1. amorphous InGaZnO4, In atom (neighbours O at 2.10, 2.11, 2.12, 2.19 and 2.43 Å; nearest metal Ga at 3.33 Å; 2.53 Å from the defect) at an O vacancy (charge +1; the missing O was bonded to 3 In and 1 Ga; nearest metals In at 2.1 Å, In at 2.3 Å, Ga at 2.3 Å, In at 2.5 Å and Ga at 3.4 Å): LAK on r2SCAN geometries (remark: a learned potential made the glass; it may ionize in a larger cell; this form is never the stable one in HSE06) integrated s spin density within the atom's PAW sphere 0.021 electrons, atomic p spin population (PAW sphere) -0.001 electrons, spin-up minus spin-down d occupation in the atom's PAW sphere 0.000 electrons